Simulation summary

* osmium germanide OsGe₂ (Fm3̄m, no. 225): PBE density ρ 10.47 g/cc, formation energy with respect to competing phases 279 meV atom⁻¹, E_coh per atom 5.08 eV/atom, total DOS at the Fermi energy 0.84 per eV per atom; vs measured: OsGe2 (monoclinic, C2/m): density = 11.1 g/cm³ (pycnometric)
* Y-Ni-Sn compound Y₂Ni₂Sn (Immm, no. 71): r2SCAN density ρ 6.93 g/cc, formation energy with respect to competing phases 19 meV atom⁻¹, E_coh per atom 4.75 eV/atom, total DOS at the Fermi energy 0.67 per eV per atom
* thorium ruthenium germanide ThRu₂Ge₂ (I4/mmm, no. 139): r2SCAN density ρ 10.56 g/cc, E_coh per atom 6.00 eV/atom, total DOS at the Fermi energy 0.45 per eV per atom
* ScGa(BO3)2 (R-3): r2SCAN density ρ 4.16 g/cc, E_coh per atom 6.44 eV/atom
* Y7Pt8As5 (P4/mmm): r2SCAN density ρ 10.47 g/cc, E_coh per atom 5.75 eV/atom, total DOS at the Fermi energy 0.19 per eV per atom
* Pd₂SeI₂ (I4₁/amd, no. 141): r2SCAN density ρ 5.21 g/cc, formation energy with respect to competing phases 32 meV atom⁻¹, E_coh per atom 2.95 eV/atom
* Gd-Ni-In compound GdNi₄In (F4̄3m, no. 216): r2SCAN density ρ 9.77 g/cc, formation energy with respect to competing phases -14 meV atom⁻¹, E_coh per atom 4.51 eV/atom, total DOS at the Fermi energy 0.65 per eV per atom
* Be₂SiO₄ (I4̄2d, no. 122): r2SCAN density ρ 3.22 g/cc, formation energy with respect to competing phases 75 meV atom⁻¹, E_coh per atom 6.31 eV/atom; vs measured: Be2SiO4 (phenazite, R-3): density = 3 g/cm³ (298 K)
* Li3SbS4 (Pmn21): r²SCAN+rVV10 density ρ 2.61 g/cc, formation energy with respect to competing phases -22 meV atom⁻¹, E_coh per atom 3.48 eV/atom
* Mn₃Fe₃SiAs₂ (P6̄2m, no. 189): r2SCAN density ρ 7.46 g/cc, E_coh per atom 4.08 eV/atom, total DOS at the Fermi energy 0.32 per eV per atom
* LaMnGeO (P4/nmm, no. 129): r2SCAN density ρ 6.10 g/cc, formation energy with respect to competing phases 14 meV atom⁻¹, E_coh per atom 5.29 eV/atom, total DOS at the Fermi energy 0.51 per eV per atom
* GdSb₂O₄Br (P2₁/c, no. 14): r²SCAN+rVV10 density ρ 6.51 g/cc, formation energy with respect to competing phases -51 meV atom⁻¹, E_coh per atom 5.03 eV/atom
* Cs2AgTeCl (P63/mmc): r2SCAN density ρ 4.49 g/cc, formation energy with respect to competing phases 3 meV atom⁻¹, E_coh per atom 2.93 eV/atom
* silver copper fluoride AgCuF₆ (R3̄, no. 148): r²SCAN+rVV10 density ρ 5.14 g/cc, E_coh per atom 2.98 eV/atom
* Cs₂SrBr₂Cl₂ (I2₁2₁2₁, no. 24): r²SCAN+rVV10 density ρ 3.77 g/cc, formation energy with respect to competing phases 73 meV atom⁻¹, E_coh per atom 3.66 eV/atom
* potassium bismuth selenide K₃Bi₄Se₈ (R3̄m, no. 166): r²SCAN+rVV10 density ρ 5.59 g/cc, formation energy with respect to competing phases 56 meV atom⁻¹, E_coh per atom 3.07 eV/atom, total DOS at the Fermi energy 0.62 per eV per atom
* lead iron molybdenum oxide Pb₂FeMoO₆ (I4mm, no. 107): r²SCAN+rVV10 density ρ 8.79 g/cc, formation energy with respect to competing phases 43 meV atom⁻¹, E_coh per atom 5.14 eV/atom, total DOS at the Fermi energy 0.20 per eV per atom
* manganese ruthenium nitride Mn₃RuN (P4̄m2, no. 115): PBE density ρ 8.26 g/cc, formation energy with respect to competing phases 23 meV atom⁻¹, E_coh per atom 4.90 eV/atom, total DOS at the Fermi energy 0.81 per eV per atom
* titanium iron germanide TiFeGe (Pnma, no. 62): r2SCAN density ρ 6.83 g/cc, E_coh per atom 4.92 eV/atom, total DOS at the Fermi energy 0.249 per eV per atom
* barium vanadium oxide BaVO₃ (P6₃/mmc, no. 194): r²SCAN+U density ρ 5.70 g/cc
* titanium tungsten molybdenum carbide TiW₃MoC₅ (R3m, no. 160): r2SCAN density ρ 12.26 g/cc, formation energy with respect to competing phases 20 meV atom⁻¹, E_coh per atom 7.56 eV/atom, total DOS at the Fermi energy 0.20 per eV per atom
* Ca2NI (R-3m): r²SCAN+rVV10 density ρ 4.09 g/cc, formation energy with respect to competing phases -87 meV atom⁻¹, E_coh per atom 4.09 eV/atom
* cesium gold selenide Cs₃AuSe (Cmcm, no. 63): PBE density ρ 4.15 g/cc, formation energy with respect to competing phases 47 meV atom⁻¹, E_coh per atom 2.29 eV/atom
* silver palladium oxide Ag₂Pd₃O₈ (Cm, no. 8): PBEsol density ρ 6.90 g/cc, total DOS at the Fermi energy 0.34 per eV per atom
* thallium silver mercury sulfide TlAgHg₃S₄ (C2, no. 5): r²SCAN+rVV10 density ρ 7.81 g/cc, formation energy with respect to competing phases 80 meV atom⁻¹, E_coh per atom 2.41 eV/atom
* Ni2TeO6 (P42/mnm): r²SCAN+U density ρ 6.22 g/cc, formation energy with respect to competing phases 69 meV atom⁻¹, total DOS at the Fermi energy 0.17 per eV per atom
* copper scandium sulfide CuScS₂ (Pnma, no. 62): r2SCAN density ρ 3.94 g/cc, formation energy with respect to competing phases 12 meV atom⁻¹, E_coh per atom 4.94 eV/atom
* PtPoO₄ (C2/c, no. 15): r²SCAN+rVV10 density ρ 10.95 g/cc, formation energy with respect to competing phases 5 meV atom⁻¹, E_coh per atom 4.24 eV/atom
* SrCuTeO4 (Cc): r²SCAN+rVV10 density ρ 5.52 g/cc, E_coh per atom 4.51 eV/atom
* Cs-Ba-Bi compound CsBaBi (P4/nmm, no. 129): r²SCAN+rVV10 density ρ 4.93 g/cc, formation energy with respect to competing phases 46 meV atom⁻¹, E_coh per atom 2.74 eV/atom
* ordered Np₂Se₃.₅S₁.₅ (Pm, no. 6): r2SCAN density ρ 8.41 g/cc, formation energy with respect to competing phases 21 meV atom⁻¹, E_coh per atom 4.63 eV/atom, total DOS at the Fermi energy 0.56 per eV per atom
* magnesium cobalt silicide Mg₂Co₃Si (R3̄m, no. 166): PBE density ρ 5.30 g/cc, formation energy with respect to competing phases -24 meV atom⁻¹, E_coh per atom 4.02 eV/atom, total DOS at the Fermi energy 1.12 per eV per atom